First-principles data

LiReF5 (P-1)
functional: DFT (r2SCAN)
formation energy: -2.59 eV/atom

MnF4 (P-421m)
functional: r2SCAN+U
formation energy: -2.42 eV/atom
experimental value: MnF4 (phase not stated): formation enthalpy = -1108 kJ/mol (298 K)

NaLiCl2 (P-4n2)
functional: r2SCAN+rVV10
formation energy: -2.06 eV/atom

MgSO4 (Pc)
functional: DFT (PBE)
formation energy: -1.91 eV/atom
experimental value: MgSO4 (Cmcm): formation enthalpy = -1284.9 kJ/mol (298 K)

Rh2IrPt (P-3m1)
functional: DFT (r2SCAN)
formation energy: 0.00 eV/atom

Cu2NiTiO4 (P2/m)
functional: r2SCAN+U
formation energy: -1.75 eV/atom

Cs2AlF5 (P4/mmm)
functional: DFT (PBE)
formation energy: -3.22 eV/atom

La2Pt3Pb2Bi2 (P-4m2)
functional: r2SCAN+rVV10
formation energy: -0.80 eV/atom